Simulation summary

Task: estimate the r2SCAN result for MgAu5Al in P4/mmm.
Answer: unscreened plasma energy of free electrons 7.59 eV, least unscreened plasma energy over polarisations 7.47 eV, plasmonic quality −ε1/ε2 at 633 nm 1.9, sunlight absorbed by an opaque piece 19 %, daylight through a 10 nm film 32 % and width of hyperbolic range 0.00 eV

Task: estimate the r2SCAN result for Li2CaNb2O7 in Imm2.
Answer: electron density of states mass 2.1 m_e, effective density of conduction states at 300 K 7.5e+19 per cm³, distance to the next conduction band 0.00 eV, hole mass 2.6 m_e, hole density of states mass 4.0 m_e and effective density of valence states at 300 K 2e+20 per cm³

Q: What does r2SCAN give for ZrCuSiP in P4/nmm, #129?
A: The bulk modulus is 146 GPa.

Task: estimate the r2SCAN result for Ca7CrN6 in Pbcn.
Answer: mean Bader basin volume (Ca) 13.3 Å³, mean Bader basin volume (Cr) 8.5 Å³ and mean Bader basin volume (N) 19.4 Å³

Task: estimate the r2SCAN result for Sr2RhPdGa4 in Amm2.
Answer: field gradient Vzz (Rh) 7.11 ×10²¹ V/m², field gradient's asymmetry (Rh) 0.16, field gradient Vzz (Pd) 7.94 ×10²¹ V/m², field gradient's asymmetry (Pd) 0.26, quadrupole coupling size (Pd) 127 MHz and highest NQR line (Pd) 37.5 MHz

Task: estimate the r2SCAN result for NbRuRhAu in Pmmm, #47.
Answer: shear modulus 121 GPa, Young's modulus 313 GPa, Poisson ratio 0.29, density 13.5 g/cm³, hydrostatic bulk modulus 248 GPa and universal anisotropy index 0.53

Q: What does r2SCAN give for RhZnSn in P4/nmm?
A: The computed band gap is 0.0 eV.

Task: estimate the r2SCAN result for Sc4RhIr in C2/c.
Answer: magnetisation 0.061 T and spin polarisation at Fermi level 16 %

Task: estimate the r2SCAN result for Sr2AgAu3In4 in P-4m2, #115.
Answer: width of hyperbolic range 0.00 eV and mean interband ε2 from 800 to 2500 nm 31

Task: estimate the r2SCAN+U shifted to the HSE06 gap result for Ba2CaFeV2F14 in C2/c, #15.
Answer: computed onset above band gap 0.00 eV, onset of direct absorption at 10 per μm 6.78 eV, direct absorption at 589 nm 0.00 per μm and efficiency of an ideal solar cell 0.5 μm thick by direct absorption 2.3 %

Task: estimate the r2SCAN result for GdNi12B6 in R-3m, #166.
Answer: log moment slope with log volume -0.01 and hydrostatic bulk modulus 212 GPa

Task: estimate the r2SCAN result for Ti5PtZn4 in P4/mmm.
Answer: states at the Fermi level 0.48 per eV per atom

Q: What does r2SCAN give for MgNiSi2 in Cmcm?
A: The volume is 14 Å³ per atom.

Q: What does HSE06 give for C4H4O4Br2 in C2/c, #15?
A: The computed least direct gap is 5.08 eV and the computed band gap with spin-orbit coupling is 5.04 eV.

Q: What does r2SCAN give for MnCoAs2 in P-3m1, #164?
A: The states at the Fermi level per eV per atom of its element (Mn 3d) is 0.22, the states at the Fermi level per eV per atom of its element (Co 3d) is 0.37, the states at the Fermi level per eV per atom of its element (As 4s) is 0.039 and the states at the Fermi level per eV per atom of its element (As 4p) is 0.26.

Task: estimate the HSE06 result for Sr3ScHf2O9 in P-3m1, #164.
Answer: computed band gap 0.0 eV